We ran GGA-PBEsol on xenotime YPO4(110) surface (12.2 Å thick film) and found that its E_surf is 0.9 J/m².